Simulation summary

Task: estimate the r2SCAN result for a Hg_Li center in orthorhombic BeLiSb (Cmc2₁) (sublattice concentration 1/8).
Answer: lattice constant a 4.217 Å, lattice constant b 7.308 Å, lattice constant c 6.865 Å, mean distance from the doped site to its 14 nearest neighbours 3.102 Å and change in volume per atom 4.153 %

Task: estimate the r2SCAN result for Ni substituting for Ag in Mg4Pt2Ag (R-3m) (1 in 4).
Answer: lattice constant a 4.485 Å, lattice constant c 21.37 Å, mean distance from the doped site to its 14 nearest neighbours 2.885 Å and change in volume per atom -1.461 %